Ta5N6 in No. 193, dilute solid solution of antimony by r²SCAN (remark: it replaces Ta; with a chemical potential of -1.7 eV for the replaced atom) => heat of solution from its element 4.34 eV
L12 Ni3Pt, dilute solid solution of manganese by r²SCAN (remark: it replaces Ni; with a chemical potential of -0.05 eV for the replaced atom) => heat of solution from its element -0.98 eV
NbGe2 in P6222, dilute Co solute by r²SCAN (remark: it replaces Ge; with a chemical potential of -0.07 eV for the replaced atom) => heat of solution from its element 0.83 eV
ζ-dimanganese nitride in No. 60, dilute solid solution of copper by r²SCAN (remark: it replaces Mn; with a chemical potential of -0.04 eV for the replaced atom) => heat of solution from its element 1.19 eV
molybdenum hemicarbide in No. 60, dilute vanadium-for-Mo substitution by r²SCAN (remark: with a chemical potential of -0.08 eV for the replaced atom) => heat of solution from its element -0.84 eV
Hf2C in Fd-3m, dilute Ga solute by r²SCAN (remark: it replaces C; with a chemical potential of -2.32 eV for the replaced atom) => heat of solution from its element 1.91 eV
molybdenum monophosphide in No. 187, dilute solid solution of tungsten by r²SCAN (remark: it replaces Mo; with a chemical potential of -1.16 eV for the replaced atom) => heat of solution from its element -0.63 eV
fluorite-type PtSn2, dilute solid solution of molybdenum by r²SCAN (remark: it replaces Pt; with a chemical potential of -1.31 eV for the replaced atom) => heat of solution from its element 0.87 eV